Computed values

- Ti3W5 (Im-3m): GGA-PBEsol volume 15.5 Å³/atom
- MgPb3S2SeTe (I4mm), -0.8% uniaxial strain along [110]: CHGNet 0.3.0 (machine-learned potential) energy relative to the unstrained cell 0.089 meV/atom, uniaxial stress, positive in tension -0.123 GPa
- NiAs-type MgS (P6_3/mmc): SCAN0 calculated smallest direct gap 6.038 eV, energy relative to the P63mc structure 3.57 meV/atom
- KNp2Te6 (Immm), +3% biaxial strain in the (001) plane: HSE06 hybrid DFT (remark: doubtful: the k-points may have missed a band edge, or a crossing of bands) spin polarisation near the Fermi level 77.01 %, largest spin moment on one atom 3.608 μB
- orthorhombic NiTiSb2O8 (Cmmm): r2SCAN meta-GGA largest spin moment on one atom 1.687 μB
- tetragonal WGa8 (I4/mmm): HSE06 hybrid DFT volume 16.7 Å³/atom
- Nb3TaTi4 (P4/mmm): MACE-MPA-0 (machine-learned potential) (remark: doubtful: it relaxed to a cell whose proportions differ from the given one's by over 8%; without LO-TO splitting) top optical phonon 177 cm-1
- famatinite (Cu3SbS4), +1% strain applied along the [001] axis: HSE06 hybrid DFT (remark: doubtful) calculated smallest direct gap 0.464 eV; vs experiment: unstrained Cu3SbS4 (famatinite, I-42m): band gap = 0.74 eV (298 K)
- CaPdAgSn2 (I-4m2): r2SCAN meta-GGA volume 23.7 Å³/atom
- hexagonal Pd2Se (P6_3/mmc): GGA-PBEsol density of states within about 0.2 eV of the Fermi level 0.573 states/eV per atom
- SnS2, free-standing 2D crystal, strained -1.2% along both in-plane axes: GGA-PBEsol mean electron mass 0.36 m_e
- tetragonal Ti4NbCo5 (P4/mmm): rMS-RPBEl density of states within about 0.2 eV of the Fermi level 0.749 states/eV per atom, spin polarisation near the Fermi level 32.14 %, largest spin moment on one atom 1.153 μB
- orthorhombic W2Co2Ni3 (Cmmm), spin spiral with a rotation angle of 120°: r2SCAN meta-GGA (remark: doubtful) energy relative to the parallel start 283.3 meV per Co atom
- Mg3Hg2STe4 (R3m), +2% uniaxial strain along [1-100]: SCAN+rVV10 calculated smallest direct gap 0.349 eV
- Ba2GeSe4 (P21/m), +3% biaxial strain in the (100) plane, other dimensions held: r2SCAN meta-GGA calculated smallest direct gap 1.969 eV
- rhombohedral Rb2KAu3Bi2 (R-3m), applied [0001]–[11-20] shear of +1.5%: HSE06 hybrid DFT (remark: doubtful) hole mass (harmonic mean over directions) 0.405 m_e
- Fe5Pt4Ni (P4/mmm), -0.75% uniaxial strain along [001]: r2SCAN meta-GGA (remark: doubtful) energy relative to the unstrained cell 0.548 meV/atom
- trigonal GeBi2Sb2Te7 (P-3m1): r2SCAN+rVV10 (remark: without LO-TO splitting) top optical phonon 170 cm-1
- orthorhombic BaEuAg2Cu2Ge4 (C222), +1% strain applied along the [001] axis: GGA-PBEsol density of states within about 0.2 eV of the Fermi level 0.726 states/eV per atom, spin polarisation near the Fermi level 53.57 %, largest spin moment on one atom 6.743 μB, energy relative to the unstrained cell 0.457 meV/atom, uniaxial stress, positive in tension 0.753 GPa
- tetragonal Ni6CoSi7 (P4/mmm), (100) plane strained biaxially by -1.5%, remaining dimensions unchanged: r2SCAN meta-GGA density of states within about 0.4 eV of the Fermi level 0.310 states/eV per atom, energy relative to the unstrained cell 6.644 meV/atom, mean in-plane stress, positive in tension -6.799 GPa
- hexagonal Ti2CrRuN4 (P-6m2): HSE06 hybrid DFT volume 9.1 Å³/atom
- orthorhombic Fe2PtCo3Ir2 (Pmmm): MACE-MPA-0 (machine-learned potential) energy of formation -0.01 eV/atom
- cubic NbRuCu4 (F-43m): MS1 energy of formation -0.04 eV/atom
- tetragonal Ti3MoAl2 (P4/mmm): r2SCAN meta-GGA lattice constant a 3.225 Å, lattice constant c 9.275 Å, density 5.051 g/cm³, mean distance to the nearest neighbour 2.739 Å, shortest distance from Mo to its first shell of neighbours 2.697 Å, longest distance from Mo to its first shell of neighbours 3.225 Å